Calculated properties

Compound; Symmetry; System; Functional; Tensile surface stress averaged over directions [N/m]
Ce3ClGa4; I4/mcm, No. 140; (1 1 0) surface plane, a half layer of Ce2Cl2 termination above Ce; r2SCAN; 0.5
Bi6NbO12; R-3, No. 148; (11-20) surface plane, Bi termination above O and O; r2SCAN; 0.5
TiGeSb; P4/nmm; (100) surface, ending in half a plane of TiGeSb over TiGeSb; r2SCAN; 1.3
Nb2Pt3; Immm, No. 71; (0 1 1) surface plane, a half layer of Pt termination above Pt and Nb; r2SCAN; 2.9
Al13Ru4; C2/m, No. 12; (0 1 0) surface plane, 2 Ru termination above a half layer of Al, 2 Al, 8 Al and Ru8Al17; r2SCAN; 1.5
InS2Sc; P6_3/mmc, No. 194; (0001) surface plane, a half layer of In termination above S; r2SCAN; 0.2
AsO6PtZn; P-31c, No. 163; (10-10) surface plane, AsO2 (out of PtAsO2) termination above 2 O, Pt (out of PtAsO2) and 2 O; r2SCAN; -1.1
B2 CdSc; Pm-3m, No. 221; (1 1 0) surface plane, CdSc termination above CdSc; r2SCAN; 1.0